Computed values

beta-gallium(III) oxide, Bi dopant on a Ga site (Bi(Ga)), charge +1, spin 1/2, on the Ga site with 6 O at a mean 2.00 Å, about Cs symmetry, nucleus: O with 3 Ga at 1.89 to 2.13 Å and 1 Bi at 2.20 Å, 2.2 Å from the atom with the most spin; HSE06; ¹⁷O A-tensor eigenvalue of smallest magnitude: -28.2 MHz; oxygen-17 hyperfine interaction tensor eigenvalue with the middle absolute value: -28.2 MHz; ¹⁷O HFC principal value Aii (greatest in magnitude): -80.9 MHz; core spin-polarisation contribution to A_iso(¹⁷O): 14.5 MHz
0.781 at.% Zn-substituted Ge (Fd-3m, impurity density 3.4×10²⁰ cm⁻³), neutral dopants arranged periodically, fixed undoped r2SCAN cell, without spin-orbit interaction, Ec evaluated at L; LAK on r2SCAN geometries (remark: not checked against measurements); valence band maximum relative to the Fermi level: 0.276 eV; energy difference between the conduction band edge and the Fermi level (Ec − EF): 0.926 eV
wurtzite gallium(III) nitride, complex of a Ge dopant on a Ga site and a F dopant on a N site (Ge(Ga)–F(N)), lowest-energy configuration for each charge state; DD-r2SCAN (remark: not checked against measurements); lowest principal value of the elastic dipole tensor for q = +1, EF = E_VBM (positive = expansive): 2.6 eV; middle eigenvalue of the elastic dipole tensor, charge state +1, EF at the valence band maximum (positive for lattice expansion): 5.7 eV; most positive principal value of the elastic dipole tensor for charge state +1, Fermi level pinned at the VBM (positive for an expansive defect): 13.2 eV
AlCl3 adsorbed on Al/Rh-terminated RhAl(110) precovered with 5.9 Cl per nm², 1.01 nm² cell; optB88-vdW//rev-vdW-DF2 (remark: the same calculation in rev-vdW-DF2 missed its lab check on clean surfaces; an adsorbed state may be short-lived); adsorbate binding energy (negative = attractive): -1.12 eV
amorphous In-Ga-Zn oxide (In:Ga:Zn = 2:1:3), O atom (bonded to 4 In; 3.83 Å from the defect) at an O vacancy holding two H (charge +2; as one H on metal and a hydroxyl; the missing O was bonded to 3 In and 1 Zn; nearest metals In at 2.0 Å, Zn at 2.3 Å, In at 2.4 Å, In at 2.8 Å and Zn at 2.8 Å); HSE06 on r2SCAN geometries (remark: such values missed their lab check; a learned potential made the glass); ¹⁷O QCC (C_Q): -2.69 MHz
Al2SbAs [P-4m2], interstitial Ru, an ordered alloy; G0W0@r2SCAN + r2SCAN+rVV10 relaxation energies (remark: a lower state may be missing; spin-orbit coupling matters here, and is left out; less sure for a partly filled d or f shell; a charge may not be stable; not converged with the cell's size; not checked against measurements); (2+/1+) level relative to the valence band maximum: 0.42 eV
magnesium at the (110) twist boundary (Σ3) of bcc molybdenum, dopant on Mo site, 1.19 dopant atoms/nm²; LAK + Landauer transport (remark: the same calculation in r2SCAN missed its lab check on pure metals' clean boundaries; the solute hardly binds there; the solute's site lies off the boundary plane; may not be converged); segregation-induced change in GB specific resistance: 0.142 fΩ m²; areal resistance: 0.934 fΩ m²; 1 − T̄ (T̄ = mean electron transmission probability): 50.9 %; areal Landauer conductance: 0.5456 ×10¹⁵ S/m²
amorphous InGaZnO4 surface carrying 6.9 × 10¹⁴ OH/cm², band of the symmetric Si-H stretch of SiH2 bonded to two O (one mode per cell) at the reacting site after the step O-SiH2(NEt2)* + H2O → O-SiH2(OH)* + HNEt2 (earlier: SiH2(NEt2)2 binds at O-H and loses NEt2 as HNEt2), supercell cross-section 1.2 nm²; PBEsol (remark: not checked against measurements; one small patch, and a learned potential made the glass; the product may have lower forms; rough, from few k-points); sum of the two in-plane components of the infrared intensity per cell: 380 km/mol
4H-silicon carbide [P63mc, No. 186], complex of a Ga dopant on a Si site and a B dopant on a C site (Ga(Si)–B(C)), lowest-energy configuration for each charge state; r²SCAN (remark: not checked against measurements); relaxation volume of the defect with charge 0: 8.7 Å³; slope of the defect formation energy versus biaxial strain in the (001) plane (tensile positive) for charge state 0: -172 meV/%; dE_f/dε for uniaxial stress ∥ [100] (ε > 0 in tension, q = 0, min. over orientations): -148 meV/%; rate of change of the formation energy with uniaxial-stress tensile strain along [100], q = 0, highest value over orientations: -29 meV/%
Al2O3/GaN(0001) interface, N atom (bonded to 1 H at 1.01 Å and 3 Ga at 1.95 to 1.97 Å; bonded to the added H; 1.2 Å into the GaN from the interface at the Ga face (0001) of GaN) at interstitial H (charge +1; 2.2 Å into the GaN from the interface at the Ga face (0001) of GaN) in a stack; PBEsol ΔSCF on HSE06 geometries (remark: atoms' shifts narrowly missed their lab check; one small model of the interface; the glass has partly ordered); N 1s chemical shift relative to the same atom in the absence of the defect: 1.12 eV; ΔEB^initial(N 1s) vs. the same atom without the defect: 0.75 eV; contribution of final-state screening to the nitrogen 1s XPS shift compared with the same atom without the defect: 0.37 eV
non-crystalline In-Zn oxide of metal composition In:Zn = 1:1, O atom (bonded to 2 In and 2 Zn; 3.61 Å from the defect) at an O vacancy holding two H (charge +2; as one H on metal and a hydroxyl; the missing O was bonded to 3 In and 1 Zn; nearest metals Zn at 1.8 Å, In at 2.2 Å, In at 2.3 Å, In at 2.8 Å and In at 3.0 Å); r²SCAN (remark: such values missed their lab check; a learned potential made the glass); ¹⁷O QCC (C_Q): 1.78 MHz; EFG asymmetry parameter η: 0.77
HfC [Fm-3m], Ag on Hf's site, rich limits set by the pure elements or spontaneous vacancies, ignoring other compounds; PBEsol on r2SCAN geometries (remark: not checked against measurements); dissolution energy of Ag from bulk Ag (Hf-rich): 6.72 eV; dissolution energy of Ag from bulk Ag (C-rich): 5.51 eV
acetic acid adsorbed on Ge(111), with one H on each top Ge atom, molecular adsorption, coverage 0.80 nm⁻²; rev-vdW-DF2//r2SCAN+rVV10 (remark: not checked against measurements); electronic adsorption energy ΔE_ads, exothermic negative: -0.21 eV
amorphous InGaZnO_x (In/Ga/Zn molar ratio 4/1/1), metal with a share of the trapped electrons at an O vacancy holding one H (charge -1; with two electrons trapped on metals); HSE06 on r2SCAN geometries (remark: such values missed their lab check, which had only other elements; a learned potential made the glass; most sites may ionize in a larger cell; some sites aren't minima in HSE06; some sites include a lasting rearrangement of the glass; most sites are probably less stable than at charge +1); mean absolute value of C_Q(In-115) over the 4 sites bonded to 4 O plus 1 H: 202 MHz; ¹¹⁵In C_Q magnitude (mean of the 4 sites with 5 O neighbors): 213 MHz
nitrogen dangling bond with three Ga neighbours plus an added H atom, near the interface of a HfO2 on GaN(0001) stack, HfO2/GaN interface 2, nitrogen-polar (000-1) orientation of the GaN, 1.3 Å into the GaN; HSE06 (remark: one site in one model; a lower structure may be missing; not checked against measurements); binding energy of H relative to a free H atom (positive if bound), charge state 0 before and after binding: 4.66 eV; binding energy relative to an isolated H atom with the Fermi level at midgap of GaN (positive = bound): 4.54 eV; E_bind(H) (isolated-atom reference, exothermic positive, EF = E_CBM of GaN): 2.93 eV
atomic H adsorbed on Si-terminated Mo3Si(110) precovered with 11.8 Si per nm², 1.35 nm² cell; rev-vdW-DF2 (remark: the surface itself rearranges); net QTAIM charge on the adsorbate: -0.61 e; work-function difference between the surface with and without the adsorbate: -0.01 eV; ω_max of the adsorbate (harmonic): 2015 cm⁻¹
tetragonal (P42/nmc) HfO2 with Al on 3.12% of the cation sites, Sc on 3.12% of the cation sites and compensating vacancies on 1.56% of the O sites, stress-free, one quasi-random Hf30AlScO63 cell; r²SCAN (remark: the same calculation in r2SCAN+rVV10 missed its lab check; the tetragonal cell is distorted, and is tetragonal only on average); ⟨ε^S⟩, static relative permittivity: 29.7; smallest principal component of the clamped static dielectric tensor: 19.7; intermediate principal component of the static permittivity tensor (clamped): 30.7; largest principal static dielectric constant at fixed strain: 38.6
B1 magnesia, Rh dopant on a Mg site (Rh(Mg)), charge -1, spin 1, about Oh symmetry, nucleus: Mg with 6 O at 1.97 to 2.12 Å, 4.25 Å from the atom with the most spin, mean of 6 alike; r2SCAN on HSE06 geometries (remark: the isotropic part lacks core polarization); ²⁵Mg isotropic hyperfine coupling constant: -2.20 MHz; anisotropic ²⁵Mg hyperfine coupling constant b (A∥ = a + 2b): -0.20 MHz
amorphous phase of TiSi2O6, one CH4 molecule, at one cell's bottleneck, in a ring of 3 Ti, 4 Si and 7 O atoms, centred 2.17 Å from the nearest atom of the undisturbed glass, closest contact H to O 2.09 Å; rev-vdW-DF2 on r2SCAN+rVV10 geometries (remark: not checked against measurements; a learned potential made the glass; counted from a lower form of the glass); overall diffusion barrier along the optimal minimum-energy path (MEP) through the glass, referenced to the lowest-energy site: 1.92 eV
bare monoclinic HfO2(-111), I atom (in I3Si; bonded to Si) of reacted SiI4 (split into I3Si (on Hf and O) and I (on Hf)), coverage 0.76 per nm²; HSE06 ΔSCF on r2SCAN+rVV10 geometries (remark: its lab check passed, but had no case like this; other products may be lower); I 3d5/2 core ionization energy (relative to the vacuum level of the surface with no adsorbate, calibrated using one experimental peak): 625.96 eV
reaction Ir(EtCp)(CO)2* → Ir(EtCp)(CO)* + CO* on Ir(111) precovered with 7.4 O per nm², cell cross-section 1.61 nm^2; harmonic transition-state theory on RPBE//rev-vdW-DF2 (remark: the saddle has no imaginary mode on a rigid slab; may be too fast, as any rise to the separated fragments isn't counted); log10 of the reactive sticking coefficient at 300 °C, neglecting site blocking by the layer: -16.6
alpha-aluminum oxide, complex of a Mg dopant on an Al site and a F dopant on an O site (Mg(Al)–F(O)), charge -1, spin 1/2, about C1 symmetry, nucleus: O with 4 Al at 1.85 to 2.02 Å, 2.02 Å from the atom with the most spin; PBEsol on HSE06 geometries (remark: this charge is never the stable one); isotropic hyperfine parameter a for ¹⁷O: -90.4 MHz; electron–nuclear dipolar coupling constant T for ¹⁷O (A∥ = A_iso + 2T): -4.51 MHz; electric quadrupole interaction constant eQV_zz/h of O-17: 2.33 MHz; atomic spin population (Voronoi partitioning): 0.043 electrons
individual In adatom on the bare Ta-terminated (0001) face of θ-phase TaN; rev-vdW-DF2 (remark: the same calculation in r2SCAN+rVV10 missed its lab check on metal adatoms); adsorption energy relative to the free atom (negative = bound): -3.081 eV
a bilayer of ZrSSe (S-Zr-Se from the bottom) on SnS2 sliding from AbC AbC to AbC BcA stacking, sites lettered from the bottom, anions in capitals, strained to a common lattice; rev-vdW-DF2 (remark: not checked against measurements; sensitive to the choice of valence shells); interlayer binding energy per unit area in AbC AbC stacking: 18.30 meV/Å²; sliding barrier starting from the AbC AbC stacking configuration: 26.67 meV per unit cell; areal energy barrier to sliding, leaving the AbC AbC stacking configuration: 2.256 meV/Å²; interlayer sliding barrier out of the AbC BcA stacking: 5.97 meV per unit cell; maximum lateral shear stress between the layers, starting from AbC AbC stacking: 440 MPa